{"compound": "SbVSe₄", "system": "sheet, +0.8% uniaxial strain in its plane, at right angles to a shortest lattice vector", "method": "HSEsol", "highest spin moment of any atom [Bohr magnetons]": 1.677}